Relaxed structures from a DFT study of interstitial N near the interface of amorphous Al2O3 on amorphous InGa3Zn2O8

They can include metastable forms and reference structures, such as a clean host or a free molecule. Learned potentials proposed many of the starting structures, and made any amorphous part.

A periodic cell (Al104Ga60In20NO316Zn40, charge +3), relaxed in HSE06:
541
Lattice="11 11 0 -11 11 0 0 0 25.3497" pbc="T T T"
Ga -2.64 3.928 0.161
O -3.158 9.293 0.175
In 2.4 3.851 0.264
O 7.91 9.349 0.276
O 0.303 9.954 0.292
In 2.529 14.94 0.289
O 0.322 20.992 0.257
Zn -3.755 11.088 0.646
O -5.371 7.138 0.659
Zn 7.592 11.31 0.731
Zn -7.405 11.745 0.666
Zn 3.51 11.752 0.702
Ga -5.372 16.283 0.795
O 5.786 7.162 0.859
Ga -1.429 9.124 0.938
Ga 5.521 16.2 0.948
Ga 3.333 7.274 1.014
O -5.087 14.118 1.049
Ga 3.563 18.379 0.952
Ga -1.375 20.107 1.001
O -2.065 5.486 1.095
O 3.668 16.486 1.117
O 3.729 5.357 1.161
O 1.485 7.729 1.212
O 5.695 14.181 1.182
O 1.667 18.918 1.24
In -0.064 6.228 1.27
O -1.846 14.979 1.278
O -2.811 16.865 1.305
N -1.816 16.27 1.52
O -2.086 2.858 1.565
Zn -0.145 2.98 1.581
O 0.015 12.131 1.6
In 0.327 17.383 1.579
O 0.361 1.104 1.698
O -7.962 13.426 1.666
O 2.764 13.372 1.696
Zn 0.187 13.984 1.667
O -7.663 10.234 1.761
O 3.266 10.178 1.782
Zn 1.439 9.688 1.889
Zn -9.523 9.919 1.855
O -2.095 10.519 2.141
O 9 10.6 2.17
O -4.806 11.322 2.243
O 6.279 11.389 2.174
O -1.154 7.814 2.336
O 0.679 4.528 2.362
O -1.02 18.89 2.433
O 0.748 15.545 2.516
Ga -4.956 13.093 2.566
Ga 6.039 13.13 2.604
Zn -2.703 6.4 2.749
O 3.931 7.753 2.693
O -6.982 7.891 2.723
O -5.013 5.516 2.777
O -5.104 16.381 2.774
Zn 4.116 4.601 3.103
O -3.736 7.997 3.12
Ga -0.774 11.394 3.113
Ga 10.295 11.51 3.111
Ga 5.647 7.256 3.17
Zn -2.303 3.667 3.277
O 7.261 8.088 3.254
Ga -5.356 7.287 3.353
Ga -8.2 13.05 3.437
Ga -7.091 9.916 3.455
In -3.709 9.998 3.531
Ga 3.823 10.009 3.498
In 7.247 10.125 3.519
Ga 2.804 13.111 3.502
O 0.347 9.881 3.55
O -3.522 13.577 3.601
O 0.469 21.04 3.614
O -6.34 13.679 3.745
O 4.637 13.567 3.849
O 1.021 17.815 3.848
O 0.911 6.783 3.92
O 7.261 13.473 3.927
Zn -3.813 15.457 3.92
Zn 4.775 15.599 3.916
Ga -0.331 8.127 3.967
Ga -0.069 19.29 3.974
Ga 1.172 4.872 4.101
O -8.009 11.435 4.172
O 2.792 11.441 4.15
Ga 1.307 15.854 4.221
O -1.027 1.943 4.26
O -2.306 5.245 4.294
Zn 2.789 7.193 4.271
O -0.897 12.785 4.31
Zn -2.51 18.198 4.342
Zn 2.906 18.165 4.267
O -5.562 9.739 4.443
O 5.383 9.868 4.413
O 3.042 5.244 4.539
O 1.743 2.983 4.562
O 1.781 14.001 4.696
O 3.126 16.254 4.695
O -2.488 16.426 4.827
O -2.404 10.764 4.944
O 5.113 7.258 5.039
O -8.059 8.966 4.973
O 2.934 8.98 4.961
O 8.639 10.739 4.968
O -5.923 7.213 5.147
Zn 1.537 10.385 5.111
Ga -2.676 12.67 5.05
Zn -9.296 10.487 5.18
Ga 8.284 12.571 5.215
Ga -5.662 13.556 5.505
O -1.116 19.061 5.473
O -1.009 8.076 5.636
Ga 5.456 13.48 5.571
O -4.945 15.23 5.625
O 5.901 15.28 5.619
O -4.435 12.238 5.827
Zn -0.343 2.943 5.92
O 0.503 4.721 5.851
Ga 4.583 8.852 5.938
Zn -0.269 13.879 5.854
O 0.514 15.729 5.91
Ga -6.435 8.848 5.983
O 6.624 12.18 6.097
In -3.204 5.015 6.206
Zn 4.861 5.782 6.183
Zn 4.79 16.847 6.425
O -2.273 2.881 6.511
In 2.386 3.872 6.531
O -2.232 13.832 6.498
Zn -0.271 6.396 6.596
In -1.863 9.666 6.703
In 9.164 9.687 6.739
O 0.553 10.307 6.706
O -7.013 13.469 6.722
In 2.42 14.843 6.653
O 0.567 21.298 6.675
O 4.058 13.469 6.774
In -3.193 15.901 6.76
Zn -0.222 17.302 6.779
O -6.526 10.484 6.949
O 4.515 10.462 6.962
Ga -4.744 10.914 7.111
O 7.136 9.231 7.23
O -3.921 9.285 7.175
Ga 6.274 10.835 7.348
O 1.406 18.118 7.408
O 0.935 2.473 7.463
O -1.816 5.738 7.46
O 1.331 7.091 7.471
O 0.942 13.469 7.51
O 3.67 5.12 7.614
O -4.776 17.11 7.61
O -4.7 6.061 7.65
O -6.78 8.099 7.778
O 4.202 8.097 7.753
Ga 0.843 8.773 7.804
Zn 1.476 11.586 7.827
O 3.626 16.11 7.771
O -1.713 16.835 7.791
Ga 0.906 19.779 7.793
Zn -9.549 11.591 7.863
O -2.022 11.284 8.105
O 8.962 11.31 8.136
Ga -6.531 12.951 8.424
O -0.86 19.746 8.379
O -0.898 8.854 8.484
O -4.851 12.164 8.543
Ga 4.47 12.944 8.481
In -2.926 13.154 8.478
In 8.044 13.237 8.498
Zn 2.915 6.736 8.647
Ga 3.849 9.822 8.645
Ga -7.116 9.854 8.669
O 6.15 12.174 8.687
Zn 2.927 17.737 8.726
In -4.805 7.892 8.755
In 6.161 7.875 8.778
O -3.871 15.028 8.769
Ga -5.634 15.889 8.847
O -8.958 9.633 8.889
O 2.02 9.596 8.898
O -7.816 11.792 8.922
O 3.173 11.765 8.912
Ga 5.462 15.875 8.966
O -3.875 4.023 9.054
Zn -2.217 5.154 9.235
Ga 0.378 2.781 9.25
Ga 0.367 13.739 9.291
O -1.353 3.238 9.526
Zn -2.137 16.06 9.502
O 5.467 9.731 9.608
O -1.379 14.189 9.569
O -6.475 14.336 9.623
O 0.294 0.917 9.746
O -5.548 9.701 9.667
O 4.509 14.328 9.674
O 1.65 3.984 9.816
Ga -1.373 10.927 9.82
O 0.273 11.89 9.779
O 1.616 14.977 9.847
Ga -1.526 18.888 9.844
O 4.815 6.321 9.926
Ga -1.505 7.925 9.935
Ga 9.616 11.015 9.866
O -6.15 6.338 9.968
O -3.227 7.337 9.964
O -3.247 18.33 9.97
O -0.938 6.249 10.368
Zn -9.013 11.133 10.432
Zn 1.973 11.089 10.413
Zn -4.704 11.217 10.543
O 2.116 6.957 10.619
Zn 6.288 11.252 10.569
O -2.804 11.99 10.55
O 8.21 12.045 10.593
O -0.96 17.299 10.56
O 2.092 17.97 10.596
Ga 3.112 3.365 10.821
Ga 3.097 14.365 10.844
O -1.199 20.473 10.921
O -1.195 9.476 11.015
In 0.763 5.45 11.159
In 0.781 16.437 11.19
O -8.012 9.822 11.364
O 3.005 9.803 11.354
O -8.527 12.802 11.576
O 2.455 12.786 11.556
In -1.859 2.634 11.674
Ga 4.43 6.374 11.744
In -1.861 13.525 11.713
Zn -3.149 6.333 11.752
Zn -3.143 17.339 11.768
Ga 4.46 17.38 11.78
Ga 2.205 8.294 11.92
Ga 2.212 19.297 11.905
O -0.011 3.582 11.956
O 3.577 4.676 12.035
O -0.036 14.53 11.975
O 3.552 15.694 12.048
O -5.667 12.007 12.058
O 5.327 12.03 12.069
O -2.816 15.428 12.097
O -2.79 4.473 12.165
O -4.91 6.912 12.427
O 6.069 6.915 12.387
Zn -7.279 11.112 12.604
Zn 3.721 11.12 12.575
O -0.676 1.155 12.824
Ga 1.101 12.541 12.843
Ga -1.14 20.069 12.763
Ga 1.118 1.568 12.866
Ga -1.133 9.096 12.874
O -0.684 12.071 12.858
O -2.521 18.861 12.949
O 3.497 7.454 12.985
O -2.497 7.851 12.974
O 0.644 8.332 13.02
O 3.49 18.461 12.991
O 0.631 19.3 12.971
O 0.629 5.659 13.28
O 0.681 16.602 13.286
Ga -4.811 12.842 13.417
Ga 6.193 12.87 13.415
Ga 6.718 8.249 13.522
O 1.997 11.066 13.529
Ga -4.253 8.24 13.566
O -9.015 11.077 13.558
O -2.964 13.092 13.616
O 8.036 13.119 13.624
Al 0.052 4.071 13.675
O -4.997 14.654 13.672
O 5.996 14.675 13.679
Al 0.064 15.03 13.691
Al -3.175 4.094 13.849
Zn 4.133 4.143 13.775
O -4.453 10.03 13.804
O 6.539 10.038 13.772
Al -3.175 15.078 13.81
Zn 4.123 15.15 13.781
O 1.283 2.891 14.098
O 1.294 13.844 14.088
Al 0.729 18.029 14.249
Al 0.716 7.053 14.293
O 9.718 10.043 14.317
O -1.273 10.015 14.461
O -1.442 4.038 14.604
Ga -1.546 11.927 14.614
Ga 9.449 11.97 14.56
O -1.45 15.018 14.582
O -3.493 5.595 14.817
Al 3.754 7.477 14.824
O -3.484 16.589 14.779
Al -7.255 7.487 14.851
O 4.236 5.697 15.03
O 4.218 16.698 15.038
O -5.212 7.604 15.109
O 5.804 7.603 15.088
O -7.643 9.289 15.102
O 3.39 9.286 15.075
O -5.48 12.353 15.122
O 5.535 12.36 15.119
Al -9.005 10.462 15.198
Al 2.025 10.457 15.156
O -0.674 18.264 15.244
O 2.11 6.765 15.273
O -0.654 7.269 15.344
Al -4.524 10.834 15.341
Al 6.496 10.844 15.308
O 2.092 17.77 15.275
O 3.317 3.427 15.509
O 3.309 14.419 15.509
Al -5.11 5.782 15.647
Al -5.093 16.776 15.627
Al -2.212 17.473 15.729
Al -2.214 6.482 15.754
Al -1.051 19.988 15.755
O -0.452 1.903 15.891
Al 1.448 2.512 15.869
Al 2.584 5.114 15.899
O 8.104 11.346 15.897
O -2.926 11.36 15.922
O -0.437 12.892 15.899
Al 1.469 13.495 15.861
Al 2.562 16.109 15.892
Al -1.022 8.976 15.962
O 0.713 9.627 16.049
O -2.707 8.207 16.105
O 2.311 11.939 16.054
O -8.718 11.96 16.059
O 0.86 15.259 16.137
O -2.681 19.221 16.07
O 0.618 20.654 16.07
O 0.879 4.275 16.182
Al -6.188 13.69 16.178
Al 4.815 13.692 16.172
Al -1.125 3.567 16.409
Al -1.102 14.567 16.398
O -5.253 9.795 16.538
O 5.776 9.802 16.507
O -5.132 15.112 16.492
O 5.855 15.113 16.495
Al -4.384 8.207 16.744
Al 6.639 8.217 16.707
Al -6.924 9.351 16.746
Al 4.111 9.352 16.703
O -2.84 2.848 16.939
O -1.951 5.17 16.947
O -2.816 13.852 16.941
O -1.935 16.171 16.926
O -6.911 7.635 16.989
O 4.117 7.645 16.995
O -4.254 6.361 17.189
O -4.214 17.37 17.158
Al -3.591 15.391 17.346
Al -3.61 4.395 17.359
Al -2.939 12.2 17.485
Al 8.07 12.188 17.468
O 2.718 5.313 17.636
O -8.122 10.169 17.619
O 2.963 10.167 17.642
O 2.693 16.296 17.628
O -6.636 12.909 17.655
O 4.382 12.913 17.654
O 1.602 2.512 17.831
Al 1.207 9.591 17.778
O 1.622 13.51 17.817
Al 1.116 20.587 17.825
Al -8.28 11.994 17.927
Al 2.757 11.995 17.917
O -0.722 9.088 18.111
Al 2.939 17.969 18.141
Al 1.26 4.333 18.222
Al 2.966 6.985 18.15
Al 1.251 15.331 18.249
O -0.645 3.442 18.256
O 1.483 7.929 18.253
O -4.37 11.606 18.346
O 6.635 11.597 18.332
O -0.615 14.45 18.257
O 1.476 18.922 18.257
O -0.691 20.089 18.314
O 6.954 8.544 18.429
O -4.07 8.52 18.472
O -1.538 11.804 18.494
O 9.424 11.786 18.532
Al -0.008 1.791 18.589
O -10.043 11.197 18.635
O 0.99 11.175 18.605
Al 0.025 12.792 18.577
O 0.203 5.698 18.661
O 0.201 16.714 18.651
Al -3.655 6.821 18.925
Al -3.652 17.85 18.899
Al -1.453 5.03 19.007
Al -0.157 7.409 18.988
Al -1.439 16.036 19.003
Al -0.167 18.422 19.025
O -3.4 4.736 19.087
O -1.918 6.839 19.12
O -3.39 15.702 19.08
O -1.93 17.821 19.131
Al -5.809 12.495 19.185
Al 5.21 12.521 19.188
Al -1.426 10.233 19.336
Al -4.528 10.037 19.392
Al 6.486 10.054 19.351
Al 9.516 10.231 19.431
O -6.201 9.338 19.61
O 4.889 9.308 19.736
O -7.514 11.87 19.662
O 3.492 11.885 19.665
O 3.592 17.789 19.75
O 3.574 6.822 19.778
O 2.002 4.225 20.004
O 6.054 6.409 20.024
O 1.973 15.235 20.03
O -4.93 6.415 20.086
O -5.013 13.88 20.122
O 6.034 13.872 20.109
O -2.924 10.055 20.216
O 0.528 1.883 20.306
O 8.005 9.986 20.292
O 0.569 12.867 20.295
Al -4.776 15.677 20.433
Al -9.97 11.137 20.517
Al 1.12 11.114 20.478
Al 6.215 15.669 20.475
Al -6.004 7.807 20.583
O -8.869 9.712 20.604
O 2.237 9.692 20.606
O -5.199 11.417 20.628
O 5.783 11.428 20.62
Al 3.035 5.475 20.745
O 0.273 7.468 20.714
Al 5.022 7.776 20.671
Al -7.184 10.389 20.663
Al 3.905 10.445 20.699
O -1.192 4.712 20.782
O -0.438 10.291 20.764
O -1.153 15.71 20.781
Al 3.047 16.469 20.754
O 0.252 18.45 20.753
O -0.529 21.362 20.867
Al 1.43 3.043 21.192
Al 1.439 14.033 21.226
O 4.466 15.569 21.34
O 4.483 4.638 21.38
Al -4.417 12.782 21.428
Al 6.596 12.777 21.449
Al 1.86 8.101 21.537
Al 0.191 5.787 21.55
O -4.667 8.57 21.56
Al 0.221 16.78 21.598
Al 1.805 19.127 21.554
O -7.304 8.245 21.843
O 6.394 8.325 21.764
Al -3.262 9.466 21.846
O 1.952 6.234 21.887
O 3.725 8.148 21.932
O -2.723 13.197 21.92
O 8.292 13.197 21.937
O 1.986 17.266 21.903
O -3.754 4.779 21.995
Al 7.685 9.436 21.951
Al -2.172 14.961 21.991
O -3.744 15.837 21.955
Al -2.166 3.954 22.057
O -8.185 13.413 22.155
O 2.814 13.394 22.199
O 1.144 11.329 22.274
O -9.897 11.366 22.323
O 0.625 4.018 22.365
O 0.666 15.043 22.41
O -7.01 10.906 22.48
O 4.018 10.878 22.527
Al -0.228 10.107 22.557
Al -6.788 14.385 22.578
Al 4.225 14.365 22.608
Al -0.288 21.161 22.644
O -1.773 8.98 22.684
O -5.306 13.415 22.841
O 5.702 13.416 22.836
O -1.79 20.006 22.786
O -3.802 10.96 22.865
O 7.162 10.976 22.901
O -0.764 6.024 23.031
Al -8.42 11.844 23.013
Al 2.588 11.814 23.043
O 0.94 8.782 23.056
O -0.724 17.042 23.084
O 0.9 19.808 23.082
Al -4.304 16.847 23.312
Al -4.333 5.697 23.396
O -5.884 6.366 23.374
Al -6.714 7.858 23.424
Al -2.485 12.123 23.36
Al 4.322 7.909 23.533
Al -5.542 10.691 23.453
Al 8.454 12.233 23.453
O 5.122 6.389 23.646
Al -1.587 7.439 23.574
Al 5.449 10.772 23.601
O -1.726 14.808 23.742
Al -1.516 18.468 23.655
O -1.74 3.798 23.84
O -0.946 11.412 23.795
Al -0.014 4.325 23.942
O 10.011 11.489 23.883
O -3.285 7.028 23.957
Al 0.014 15.322 24.004
O -5.536 9.067 24.111
O -3.227 18.051 24.068
O 5.487 9.113 24.236
O -6.97 14.424 24.353
O 4.104 14.502 24.365
O 2.986 18.991 24.605
O 2.975 7.995 24.684
O 2.103 11.704 24.701
O -8.826 11.757 24.696
Al -5.426 13.514 24.696
O -4.345 15.571 24.653
O -4.326 4.542 24.809
Al 1.118 8.408 24.802
O -3.289 12.767 24.846
O 7.552 12.868 24.842
Al 5.744 13.578 24.75
Al 1.171 19.438 24.824
O -5.751 11.755 24.89
O 5.1 11.877 24.924
O 0.487 2.785 25.003
O 1.002 5.292 25.033
O -0.674 7.777 25.05
Al -4.324 8.093 24.971
O 0.44 13.776 25.001
Al 6.734 8.159 25.088
Al 0.368 11.867 25.145
Ga -2.895 14.536 25.11
Al 0.422 0.88 25.158
O 0.942 16.27 25.199
O -0.605 18.735 25.16
